First-principles data

Formula & Symmetry & Case & Functional & Remark & Result \\
\hline
one additional F atom incorporated in an amorphous Ru$_{50}$Ta$_{50}$ matrix & - & most favorable site in a single supercell, 2.09, 2.14 and 2.19 Å from nearby Ta atoms, zero-point energy not included & r2SCAN meta-GGA & not checked against measurements; a learned potential made the glass & absorption energy per atom at the most stable site relative to F$_2$ gas -2.02 eV \\
TS3 (aq.) of Si-O bond hydrolysis in cluster Si(OSiH$_3$)(OH)$_2$-OH modelling SiO$_2$ by neutral water & - & 3 further explicit waters, in pure water, associative path; at this point: 2 H transfers & B3LYP-D4/C-PCM & - & Si–O(leaving group) distance 1.794 Å; abs(ν$_{imag}$) 642 1/cm \\
bare rutile SnO2(110) & - & etch step NF3(g) → 2 F (each on 1 Sn) + NF (on 1 O) (NF3 breaking its N-F bond), 1.29 nm² cell & rev-vdW-DF2//r²SCAN+rVV10 & not checked against measurements; sensitive to the slab's thickness & binding energy of the reactant to the surface (negative if bound) -0.34 eV; ΔE (separated reactants → product) -3.24 eV \\
OH-terminated amorphous SiO$_2$ (4.1 OH nm⁻²) & - & band of the rock of CH3 bonded to C (mixed with the N-C stretch of CH2 bonded to C and N; C-C stretch of CH3 bonded to C; the 3rd highest in wavenumber of 4 such; one mode per cell) at the reacting site after the step O-H* + Hf(NEtMe)4 → O-Hf(NEtMe)3* + HNEtMe, simulation cell of 1.5 nm² & rev-vdW-DF2 & such values missed their lab check in r2SCAN+rVV10; one small patch, and a learned potential made the glass; the product may have lower forms & harmonic vibrational wavenumber ν̃ 871 1/cm \\
self-standing TiO$_2$(210) film of 4 cationic layers derived from the bulk brookite structure & - & Miller indices referred to a 9.2 × 5.4 × 5.1 Å cell, 7 H$_2$O adsorbed per 73 Å² surface cell on each side & one-shot HSE06 on r²SCAN+rVV10 orbitals and geometries & not checked against measurements; some molecules are loosely bound and turn easily; sensitive to the arrangement of H & ΔIP vs. bare film (bulk VBM reference, mean of both surfaces) -0.77 eV \\
antipolar orthorhombic (Pbca) HfO2 with Ca on 6.25% of the cation sites and compensating vacancies on 3.12% of the O sites & - & clamped to the polar phase's (001) plane at +2% biaxial strain, in its own lowest orientation, one quasi-random Hf30Ca2O62 cell & GGA-PBEsol & not checked against measurements & ΔE vs. polar Pca21 film -32.4 meV per formula unit \\
interstitial O in the GeO$_2$/Ge(001) interface region & - & 3.8 Å into the Ge from interface 1, bonded to 2 Ge at charge 0 & r2SCAN meta-GGA & one site in one model; shallow levels aren't counted & charge state stable for all Fermi levels in the Ge band gap 0.00 e \\
gas-phase oxidative addition of SiH$_2$Cl$_2$ to Ir(Me-amd)(CO), giving Ir(Me-amd)(SiH$_2$Cl)Cl(CO) & - & Me-amd: N,N'-dimethylacetamidinate & ωB97M-V//ωB97X-D3(BJ) & this method missed its lab check on transition metals' reaction enthalpies & Δ$_r$H(298 K) -206.9 kJ mol⁻¹; reaction Gibbs energy Δ$_r$G at 100 °C and 1 bar -136.9 kJ mol⁻¹; reaction Gibbs energy Δ$_r$G at 200 °C and 1 bar -117.5 kJ mol⁻¹; reaction Gibbs energy Δ$_r$G at 300 °C and 1 bar -98.1 kJ mol⁻¹; reaction Gibbs energy Δ$_r$G at 400 °C and 1 bar -78.9 kJ mol⁻¹ \\
a bilayer of GaSe-type Ga2SSe (S-Ga-Ga-Se from the bottom) in AbbA CaaC stacking & - & sites lettered from the bottom, anions in capitals & rev-vdW-DF2 & not checked against measurements & valence-band maximum (VBM) vs. vacuum above the slab -5.630 eV; conduction band edge E$_c$ relative to the vacuum level on the upper side -4.053 eV \\
zinc-blende AlAs & F-43m & Zn migration by the interstitial mechanism, path: the lowest for long-range travel, charge 0 & r2SCAN meta-GGA & a rival form or path lies close; not checked against measurements & activation energy for migration under hydrostatic strain, volume change -1.5% 1.051 eV; activation energy for migration under hydrostatic strain, volume change +1.5% 1.007 eV; minimum hopping barrier among orientations at ε$_{biaxial}$ = -2% in the (001) plane 1.034 eV; minimum hopping barrier among orientations at ε$_{biaxial}$ = +2% in the (001) plane 0.967 eV; diffusion barrier for the most favourable orientation under uniaxial [110] loading, strain -1% 0.998 eV; diffusion barrier for the most favourable orientation under uniaxial [110] loading, strain +1% 0.974 eV \\
shorted Hf$_{0.5}$Zr$_{0.5}$O$_2$-based FeCAP (Pca21 phase, (111) orientation) with Ir(111) electrodes & - & 6 cation planes thick, ordered alloy, fcc Ir strained to fit the film, abrupt single-domain model, polarization counted from cubic fluorite, with 1/2 H added for each outermost cation at its top interface, at the top electrode & PBEsol on r²SCAN+rVV10 geometries & the same calculation in r2SCAN+rVV10 missed its lab check; includes any change in the interface's bonding & change in electron Schottky barrier height on polarization reversal (P away from minus toward the electrode) 0.16 eV \\
Ir(111)-(2×2) with 0.25 ML of O in fcc sites & - & surface Ir atom (bonded to 9 Ir, and to Co of the adsorbate; 1.2 Å below the adsorbate-free surface's top heavy atom) beside intact adsorbed CoCp(CO)2, adsorbate coverage of 0.98 per nm² & RPBE ΔSCF on r²SCAN+rVV10 geometries & its lab check passed, but had no case like this; at best metastable, as a reacted form is lower; a bond of the surface opens & binding energy of the Ir 4f7/2 photoemission line (zero at the Fermi level, calibrated using one measured line) 60.30 eV; Ir 4f7/2 binding energy shift relative to the substrate peak -0.51 eV \\
V & Im$\bar{3}$m, #229 & $\mathrm{Cl_{i}}$ diffusion, p(Cl$_2$) = 1 bar, dilute-solution approximation, compound formation neglected & RPBE + harmonic transition-state theory on rescaled r²SCAN geometries and vibrations & not checked against measurements; run without spin, though r2SCAN would give the crystal moments & log₁₀[Φ/(atoms m⁻¹ s⁻¹)] at 100 °C -11.6; log₁₀[Φ/(atoms m⁻¹ s⁻¹)] at 400 °C 1.4; log₁₀[Φ/(atoms m⁻¹ s⁻¹)] at 800 °C 7.4 \\
reaction Ti(N(CH3)2)2Cl2* → Ti(N(CH3)2)Cl2* + N(CH3)2* on Si-terminated C54-TiSi2(111) precovered with 5.1 I per nm² & - & A = 1.36 nm² & optB88-vdW//rev-vdW-DF2 & the same calculation in rev-vdW-DF2 missed its lab check on clean surfaces' barriers; the surface itself rearranges; only an estimate, as no saddle converged & activation energy from the adsorbed reactant 0.91 eV \\
NiAl & Pm$\bar{3}$m, #221 & Sc diffusion via vacancies, on the Ni sublattice, in a pair with one Ni vacancy & RPBE on r²SCAN geometries & the same calculation in r2SCAN missed its lab check; an upper bound & Q at fixed vacancy concentration 2.27 eV \\
a-InZnO (In:Zn = 1:5) & - & Zn atom (bonded to 4 O; 3.90 Å from the defect) at interstitial H (charge -1; as a hydroxyl; nearest metals Zn at 2.4 Å, Zn at 2.4 Å, Zn at 2.7 Å, Zn at 2.7 Å and Zn at 3.0 Å) & r2SCAN meta-GGA & such values missed their lab check; a learned potential made the glass; it may ionize in a larger cell; metals trap two of the electrons, and in HSE06 such forms are almost never as stable as charge +1; includes a lasting rearrangement of the glass & ⁶⁷Zn quadrupolar coupling constant C_Q 19.5 MHz; EFG asymmetry parameter η 0.32 \\